- α-B (R-3m), at 7.5 GPa: PBEsol lowest optical phonon frequency at Γ (imaginary shown as negative) 488.1 1/cm, mean κ_lat (T = 300 K) 128.9 W/m·K, κL (⊥ c, 300 K) 101.0 W/m·K, phonon thermal conductivity along the c-axis at room temperature 184.8 W/m·K, isotropic average of the lattice thermal conductivity tensor at room temperature in the absence of isotopic disorder 151.7 W/m·K; vs experiment: B (phase not stated) at ambient pressure: thermal conductivity 28 W/(m K) (polycrystal, 300 K), thermal conductivity 27.6 W/(m K) (300 K); B (β, R-3m) at ambient pressure: thermal conductivity 27.6 W/(m K) (300 K)
- CdZn2Se2Te (No. 156): PET-OMAD-S (machine-learned potential) volume 26.1 A^3/atom